Formula  Space group  Functional  Shear modulus (Hill average) [GPa]  Young's modulus (Hill average) [GPa]  Poisson's ratio (Hill average)  Longitudinal speed of sound in a polycrystal [km/s]  Transverse speed of sound in a polycrystal [km/s]  Elastic Debye temperature [K]
Ca2CuMoN2  #47  PET-OMat-S (machine-learned potential)  45.37  115.0  0.267  5.654  3.186  413.9